Simulation summary

| Compound | Symmetry | System | experimental value | Method | Remark | Calculated VBM–CBM gap [eV] |
|---|---|---|---|---|---|---|
| AlNi3U2 | P63/mmc, #194 | - | - | DFT-HSE06 | - | 0.00 |
| SnS2 (tin(IV) sulfide) | P21/c, #14 | - | SnS2 (CdI2 type, P-3m1): band gap = 2.21 eV (indirect, optical absorption) | GW (G₀W₀@r2SCAN) | - | 3.25 |
| GeSb2Se2Te2 | R-3m, #166 | at p = 2 GPa | - | DFT-r2SCAN | - | 0.00 |
| AlAsSe | P21/m, #11 | - | - | RS-DDH | - | 1.86 |
| VRbBr3 | P63/mmc, #194 | - | - | DFT-PBEsol | - | 0.16 |
| GaAlFe2K2H12 | C2, #5 | biaxial ε∥ = +1.5%, (001) plane | - | DFT-PBEsol | - | 1.39 |
| ordered Sn0.5Si2.5N4 | F-43m, #216 | - | - | DD-PBE0 | - | 4.99 |
| LiInTe2 (lithium indium telluride) | I-42d, #122 | at the lattice parameters of LiGaTe2 | unstrained LiInTe2 (chalcopyrite, I-42d): band gap = 1.46 eV | HSE06@PBE | - | 2.31 |
| RbKOsO2F4 | Cm | at 16 GPa | - | DFT-HSE06 | - | 3.16 |
| Ge2SnSiO8 | Pmmm | +1% uniaxial strain along [001] | - | DFT-r2SCAN | - | 2.27 |
| C8H4Cl2N2 | C2/c, #15 | at p = 2 GPa | - | r2SCAN-L | - | 2.35 |
| PbCdSSe | Cm | - | - | DFT-HSE06 | - | 0.80 |
| SrClI | C2/m, #12 | - | - | DSH | - | 6.70 |
| CrLiS2 | C2/m, #12 | - | - | DFT-HSE06 | - | 2.11 |
| cristobalite-type germania | P41212, #92 | uniaxial strain ε = -2% along [100] | unstrained GeO2 (rutile, P42/mnm): band gap = 4.6 eV | DFT-PBEsol | - | 3.40 |
| C10Br8N2 | P21/c | - | - | DD-RSH-CAM | - | 4.64 |
| Sn4InNi2Au | P-3m1, #164 | biaxial ε∥ = -0.5%, (11-20) plane | - | DFT-HSE06 | - | 0.00 |
| ZrHf2Se4Te2 | Cm, #8 | at p = 2 GPa | - | HSE06+D3(BJ) | doubtful | 0.22 |
| MgGaZn2 | Pmma, #51 | - | - | HISS | - | 0.00 |
| Rb2TeBr2Cl2I2 | C2/m, #12 | uniaxial strain ε = -4.5% along [010] | - | GW (G₀W₀@PBEsol) | - | 3.24 |
| AlAuPdHf | F-43m, #216 | - | - | HISS | - | 0.00 |
| Mn4NbSc3 | Pmmm, #47 | - | - | DFT-PBEsol | - | 0.00 |
| GaMn4Ge3 | R3, #146 | - | - | BEEF-vdW | - | 0.00 |
| KCuGaF6 | C2 | - | - | DFT-HSE06 | - | 4.65 |
| SnHf3 | Pm-3n, #223 | at the lattice parameters of Ta3Sn | - | DFT-HSE06 | - | 0.00 |
| InDySe2 | R-3m, #166 | - | - | MS0 | - | 0.00 |
| Ga12AuPtSr2 | I4/mmm, #139 | at the lattice parameters of Sr2PtAuAl12 | - | HSE03 | - | 0.00 |
| Mo2Nb2S5Se3 | P3m1, #156 | at p = 3 GPa | - | rev-vdW-DF2 | - | 0.00 |
| Ni2SiSe4 | Fd-3m, #227 | - | - | HSEsol | - | 0.00 |
| Sn3HfS6Se2 | P3m1, #156 | biaxial ε∥ = -1.5%, (10-10) plane | - | HSE03 | - | 0.85 |
| Ni2Pd2SbAs | P4mm | - | - | v2-sregTM | - | 0.00 |
| V6AlSn | P-3 | - | - | DFT-PBEsol | - | 0.00 |